First-principles data

compound; space group; theory; result
tetragonal strontium iridium zinc antimonide Sr₂Ir₄ZnSb₃; P4̄m2, #115; DFT (r2SCAN); "bandwidth of hyperbolic dispersion 0.00 eV; absorptive part ε2 of the interband dielectric function averaged from 800 to 2500 nm 32"
triclinic C₁₂H₂₀Cl₂ORuS; P1̄, #2; r²SCAN+rVV10; "2p-projected electron count per O site in the occupied bands 4.8; barycentre of the filled part of the O 2p band referenced to the valence band edge Ev -3.52 eV; 3p-projected electron count per S site in the occupied bands 2.4; barycentre of the filled part of the S 3p band referenced to the valence band edge Ev -6.41 eV; 3p-projected electron count per Cl site in the occupied bands 5.5; barycentre of the filled part of the Cl 3p band referenced to the valence band edge Ev -2.08 eV"
orthorhombic Ca₃InAl intermetallic; Cmcm, #63; DFT (r2SCAN); "real part of the dielectric function at 633 nm -8.8; ε″(633 nm) 11"
orthorhombic europium magnesium fluoride EuMgF₄; Cmcm, #63; DFT (r2SCAN); "Pugh's ratio B/G 1.73; longitudinal sound velocity 4.37 km/s; vt 2.50 km/s; average elastic wave velocity vm 2.77 km/s; Debye temperature 348 K; κL,min 0.92 W m⁻¹ K⁻¹"
monoclinic platinum rhodium fluoride PtRhF₆; C2, #5; DFT (r2SCAN); "NN Rh–F separation 1.94 angstrom; NN Pt–F separation 1.99 angstrom"
tetragonal LaAu₂Ga₂ intermetallic; I4/mmm, #139; DFT (r2SCAN); "NN Au–Ga separation 2.58 angstrom; NN La–Au separation 3.41 angstrom"
monoclinic protactinium titanium sulfide Pa₈TiS₁₇; C2/m, #12; DFT (r2SCAN); "plasma frequency 0.33 eV; root mean square (RMS) electron velocity on the Fermi surface 0.67 ×10⁵ m/s; λ × ρ0 332 ×10⁻¹⁶ Ω m²; smallest intraband plasma frequency 0.20 eV; largest principal value of ωp 0.42 eV; ρ0λ along the best axis 211 ×10⁻¹⁶ Ω m²"
trigonal La₂MgGa₆ intermetallic; P3̄m1, #164; DFT (r2SCAN); "unscreened Drude ħω_p 3.44 eV; minimum principal-axis bare plasma energy ħω_p,min 3.01 eV; lowest-energy plasmon 13.25 eV; Q_LSP (−ε′/ε″) at 633 nm 0.12; αs (opaque sample) 36 %; VLT (10 nm film) 15 %"
orthorhombic titanium tantalum vanadium boride TiTa₂V₂B₆; Cmmm, #65; DFT (r2SCAN); "nearest-neighbour B–B distance 1.76 angstrom; NN V–B separation 2.25 angstrom; NN Ta–B separation 2.34 angstrom; NN Ti–B separation 2.37 angstrom"
monoclinic TlSbP₂S₆; P2₁, #4; r²SCAN+SOC; "energy separation of the spin-split valence bands 0.00 meV; α (VB spin splitting) 0.06 eV Å; conduction-band spin splitting 120 meV"
orthorhombic trizirconium tetranitride; -; DFT (r2SCAN); "4d-projected electron count per Zr site in the occupied bands 2.0; barycentre of the filled part of the Zr 4d band referenced to the valence band edge Ev -3.32 eV; 2p-projected electron count per N site in the occupied bands 4.2; barycentre of the filled part of the N 2p band referenced to the valence band edge Ev -2.69 eV"
tetragonal V₄MnRu intermetallic; P4/mmm, #123; DFT (r2SCAN); avg. spin mag. moment per Mn (own + induced) 2.01 Bohr magnetons